rev-vdW-DF2 predicts that dissociation of adsorbed Ru(1,3-cyclohexadiene)(CO)3 into Ru(cyclo[CH2CHCHCHCHCH])(CO)3* and H* over Ru(10-15) at a precoverage of 5.9 NH per nm² (1.69 nm² cell, chd: 1,3-cyclohexadiene) (remark: the layer rearranges into a higher form than its reference, and a lower one may exist; the search may have missed a lower arrangement of the layer; DFT didn't follow the whole path) has a length of the breaking C-H bond in the transition state of 1.64 Å, a magnitude of the TS imaginary frequency with the slab atoms held fixed of 984 cm⁻¹, a total net Bader charge of the adsorbed species in the TS geometry of -1.38 e and a zero-point energy contribution to the forward activation barrier of -0.23 eV.
rev-vdW-DF2 gives *CH3CH2CH2CH2 → *CH3CH2CH2CH + *H on the Al/Ru-terminated RuAl(110) facet a length of the breaking C-H bond in the transition state of 1.57 Å, a magnitude of the TS imaginary frequency with the slab atoms held fixed of 787 cm⁻¹, a total net Bader charge of the adsorbed species in the TS geometry of -0.51 e and a zero-point energy contribution to the forward activation barrier of -0.12 eV.
rev-vdW-DF2 gives the reaction Sc(N(CH3)2)3* → Sc(CH3NCH2)(N(CH3)2)2* + H* on Al/Sc-terminated Al3Sc(111) precovered with 10.3 Sc per nm² (2.03 nm² cell) (remark: the program warned about an electronic state) a length of the breaking C-H bond in the transition state of 1.54 Å, a magnitude of the TS imaginary frequency with the slab atoms held fixed of 1013 cm⁻¹, a total net Bader charge of the adsorbed species in the TS geometry of -1.44 e and a zero-point energy contribution to the forward activation barrier of -0.18 eV.
rev-vdW-DF2 gives the reaction MoO2(acac)2* → MoO2(CH3C(O)CC(CH3)O)(acac)* + H* on Mo(110) precovered with 9.1 CO per nm² (1.75 nm² cell, acac: acetylacetonate) a length of the breaking C-H bond in the transition state of 1.64 Å, a magnitude of the TS imaginary frequency with the slab atoms held fixed of 878 cm⁻¹, a total net Bader charge of the adsorbed species in the TS geometry of -1.99 e and a zero-point energy contribution to the forward activation barrier of -0.21 eV.
rev-vdW-DF2 gives the reaction cyclo[CCH2CH2CHCHCH2CHCH]* → cyclo[CCH2CH2CHCCH2CHCH]* + H* on Rh(100) a length of the breaking C-H bond in the transition state of 1.59 Å, a magnitude of the TS imaginary frequency with the slab atoms held fixed of 787 cm⁻¹, a total net Bader charge of the adsorbed species in the TS geometry of -0.37 e and a zero-point energy contribution to the forward activation barrier of -0.13 eV.
rev-vdW-DF2 gives the reaction Ni(CH2CHCH2)(Cp)* → Ni(cyclo[CCHCHCHCH])(CH2CHCH2)* + H* on Ni/Si-terminated NiSi(111) precovered with 4.3 I per nm² (cell cross-section 1.16 nm^2) (remark: the barrier may be too high, as the path starts above the reactants' lowest state; the layer rearranges into a higher form than its reference, and a lower one may exist) a length of the breaking C-H bond in the transition state of 1.52 Å, a magnitude of the TS imaginary frequency with the slab atoms held fixed of 971 cm⁻¹, a total net Bader charge of the adsorbed species in the TS geometry of -0.27 e and a zero-point energy contribution to the forward activation barrier of -0.21 eV.
rev-vdW-DF2 gives the reaction TiCpCl3* → Ti(cyclo[CCHCHCHCH])Cl3* + H* on Si-terminated C54-TiSi2(111) precovered with 5.1 I per nm² (cell cross-section 1.36 nm^2) (remark: the barrier may be too high, as the path starts above the reactants' lowest state; the surface itself rearranges; the layer rearranges into a higher form than its reference, and a lower one may exist) a length of the breaking C-H bond in the transition state of 1.28 Å, a magnitude of the TS imaginary frequency with the slab atoms held fixed of 182 cm⁻¹, a total net Bader charge of the adsorbed species in the TS geometry of -0.81 e and a zero-point energy contribution to the forward activation barrier of -0.19 eV.
rev-vdW-DF2 gives cyclo[CH(O)CHCHCHCH]* + * → cyclo[CCHCH(O)CHCH]* + H* over Ir(100) a length of the breaking C-H bond in the transition state of 1.60 Å, a magnitude of the TS imaginary frequency with the slab atoms held fixed of 911 cm⁻¹, a total net Bader charge of the adsorbed species in the TS geometry of -0.71 e and a zero-point energy contribution to the forward activation barrier of -0.20 eV.
rev-vdW-DF2 gives CH3NH* → CH2NH* + H* on the Al-terminated NiAl(100) surface (remark: the barrier may be too low, as DFT didn't follow the whole path) a length of the breaking C-H bond in the transition state of 1.93 Å, a magnitude of the TS imaginary frequency with the slab atoms held fixed of 216 cm⁻¹, a total net Bader charge of the adsorbed species in the TS geometry of -0.93 e and a zero-point energy contribution to the forward activation barrier of -0.16 eV.
rev-vdW-DF2 gives the reaction Ni(CH2CHCH2)(Cp)* → Ni(CH2CHCH)(Cp)* + H* on Si-terminated NiSi2(111) precovered with 15.6 Si per nm² (cell cross-section 1.15 nm^2) (remark: the surface itself rearranges; the layer rearranges into a lower form than its reference; the barrier may be too low, as DFT didn't follow the whole path) a length of the breaking C-H bond in the transition state of 1.77 Å, a magnitude of the TS imaginary frequency with the slab atoms held fixed of 583 cm⁻¹, a total net Bader charge of the adsorbed species in the TS geometry of -0.50 e and a zero-point energy contribution to the forward activation barrier of -0.14 eV.
rev-vdW-DF2 predicts that the reaction Ti(C6H6)2* → Ti(cyclo[CCHCHCHCHCH])(C6H6)* + H* on N/Ti-terminated TiN(100) (remark: the barrier may be too low, as DFT didn't follow the whole path) has a length of the breaking C-H bond in the transition state of 1.52 Å, a magnitude of the TS imaginary frequency with the slab atoms held fixed of 877 cm⁻¹, a total net Bader charge of the adsorbed species in the TS geometry of -0.47 e and a zero-point energy contribution to the forward activation barrier of -0.14 eV.
rev-vdW-DF2 predicts that the reaction (MeCp)* → cyclo[C(CH3)CHCCHCH]* + H* on Al-terminated D023-ZrAl3(110) has a length of the breaking C-H bond in the transition state of 1.68 Å, a magnitude of the TS imaginary frequency with the slab atoms held fixed of 963 cm⁻¹, a total net Bader charge of the adsorbed species in the TS geometry of -1.89 e and a zero-point energy contribution to the forward activation barrier of -0.21 eV.
rev-vdW-DF2 predicts that C2H6* → C2H5* + H* on W(110) has a length of the breaking C-H bond in the transition state of 1.53 Å, a magnitude of the TS imaginary frequency with the slab atoms held fixed of 1015 cm⁻¹, a total net Bader charge of the adsorbed species in the TS geometry of -0.36 e and a zero-point energy contribution to the forward activation barrier of -0.15 eV.
rev-vdW-DF2 predicts that the reaction Ni(tmeda)(C2H5)Cl* → Ni(tmeda)(C2H4)Cl* + H* on Al-terminated Ni2Al3(10-11) (tmeda: tetramethylethylenediamine) (remark: further bonds break past the saddle) has a length of the breaking C-H bond in the transition state of 1.55 Å, a magnitude of the TS imaginary frequency with the slab atoms held fixed of 1278 cm⁻¹, a total net Bader charge of the adsorbed species in the TS geometry of -3.05 e and a zero-point energy contribution to the forward activation barrier of -0.18 eV.
rev-vdW-DF2 predicts that the reaction acac* → CH3C(O)CHC(CH2)O* + H* on Al/Cu-terminated η2-CuAl(001) (axes b < c < a) (acac: acetylacetonate) has a length of the breaking C-H bond in the transition state of 1.64 Å, a magnitude of the TS imaginary frequency with the slab atoms held fixed of 834 cm⁻¹, a total net Bader charge of the adsorbed species in the TS geometry of -2.10 e and a zero-point energy contribution to the forward activation barrier of -0.18 eV.
rev-vdW-DF2 predicts that CH3CH(CH3)O* → CH3C(CH3)O* + H* on Co(0001) has a length of the breaking C-H bond in the transition state of 1.57 Å, a magnitude of the TS imaginary frequency with the slab atoms held fixed of 888 cm⁻¹, a total net Bader charge of the adsorbed species in the TS geometry of -0.58 e and a zero-point energy contribution to the forward activation barrier of -0.20 eV.